Task: estimate the r²SCAN result for a BiSb3Te6(010) slab (P21/m, monoclinic) (4.3 Å film) (remark: doubtful: it includes the strain energy of another functional's geometry).
Answer: E_surf 0.15 J m⁻²

Task: estimate the HSE12s result for a Ba2YO3F(100) slab (P4/nmm, tetragonal) (10.8 Å film).
Answer: IP 4.60 eV

Task: estimate the HSE06 result for the (100) surface of HfTaNb (I4mm) (8.4 Å film).
Answer: E_vac − EF 3.31 eV

Q: What does PBEsol give for Ru2CuAl6 (C2/m)?
A: The electronic density of states near the Fermi level (within about 0.2 eV) is 0.212 states/eV per atom.

Task: estimate the PBEsol result for TiRuRhIn (F-43m).
Answer: electronic density of states near the Fermi level (within about 0.2 eV) 0.150 states/eV per atom, arithmetic mean of the Voigt and Reuss shear moduli 94.22 GPa, isotropic Young's modulus in the Voigt–Reuss–Hill (VRH) scheme 245.9 GPa, second-order elastic constant C11 323.3 GPa, second-order elastic constant C12 153.2 GPa and second-order elastic constant C44 100.9 GPa

Task: estimate the r²SCAN result for neutral interstitial Li in CsGeO6I (P312, trigonal) (27-atom cell, from the pure elements).
Answer: defect formation energy -2.06 eV

Q: What does DD-RSH-CAM give for a neutral Li-on-Sc antisite in Na2LiScCl6 (R3) (40-atom cell)?
A: The calculated gap between the highest occupied and lowest unoccupied levels is 4.655 eV.

Task: estimate the PBEsol result for a (001)-oriented film of MnGaSn (about 12 Å thick).
Answer: unit cell dimension a 4.075 Å, avg. NN distance rNN 2.633 Å and thickness t measured between outermost atomic centres 10.48 Å

Task: estimate the HISS result for the (10-10) surface of Ca2MgS3 (P-3m1) (10.1 Å film).
Answer: calculated minimum direct energy gap 3.281 eV

Q: What does r²SCAN give for Pt8Au (I4/mmm, tetragonal)?
A: The unit cell dimension a is 8.388 Å and the c lattice constant is 3.970 Å.

Task: estimate the HSE06 result for K2SrZn2Se2S2 (Cm, monoclinic).
Answer: cell volume per atom 27.6 Å³/atom

Q: What does PBEsol give for Fe3Ru5Co2Ni4 (Amm2, orthorhombic) (remark: doubtful: the cell and its end members may not have kept one structure)?
A: The ΔH_mix relative to Fe4CoNi2 (Fmm2) and Ru4CoNi2 (Fmm2) is 1.769 meV/atom.

Task: estimate the PBEsol result for a MoCo5(10-10) slab (P-62m, hexagonal) (7.5 Å film).
Answer: E_vac − EF 4.67 eV

Task: estimate the MACE-MPA-0+D3(BJ) (machine-learned potential) result for SiGeS4 (I41/a, tetragonal).
Answer: cell volume per atom 21.3 Å³/atom

Q: What does r²SCAN give for SrPbScBiO6 (R3, rhombohedral)?
A: The vt (polycrystal) is 2.551 km/s and the Debye characteristic temperature from elastic data is 352.5 K.

Task: estimate the GW (G₀W₀@r²SCAN) result for the (100) surface of KNa2P (Pmmn) (14.7 Å film).
Answer: calculated minimum direct energy gap 1.204 eV

Q: What does MS-PBEl give for a neutral Mg vacancy (13-fold site) in Mg2Ga (P31m) (54-atom cell)?
A: The electronic density of states near the Fermi level (within about 0.4 eV) is 0.353 states/eV per atom.

Q: What does PBEsol give for a Sb-for-Al substitution in Rh2O3(II)-type Al2O3 (1 in 16)?
A: The calculated width of the largest electronic gap close to EF is 3.140 eV and the calculated gap between the highest occupied and lowest unoccupied levels is 3.140 eV.
When undoped Al2O3 (phase not stated) is measured, the band gap is 9.2 eV.

Task: estimate the HSE06 result for a Ga4BP5(11-20) slab (R3m, rhombohedral) (5.6 Å film).
Answer: calculated minimum direct energy gap 0.862 eV

Q: What does HSE06 give for a Ga2AlPAs2(010) slab (Imm2, orthorhombic) (17.8 Å film)?
A: The IP is 5.61 eV.

Q: What does TM give for Au6InBi5 (R32) (remark: doubtful: it includes the strain energy of another functional's geometry)?
A: The ΔH_mix relative to AuBi (P63/mmc) and AuIn (P63/mmc) is 8.373 meV/atom.

Q: What does PBEsol give for a Cd-for-Zn substitution in La2Zn2AsSbO2 (P4mm, tetragonal) (1 in 8)?
A: The substitutional energy is 0.26 eV.

Task: estimate the HSE06 result for a CaY3Bi4(110) slab (P2/c, monoclinic) (11.2 Å film).
Answer: E_vac − EF 4.51 eV

Q: What does r²SCAN give for a V3W3Mo2(100) slab (Immm, orthorhombic) (7.7 Å film)?
A: The electronic density of states near the Fermi level (within about 0.2 eV) is 0.917 states/eV per atom.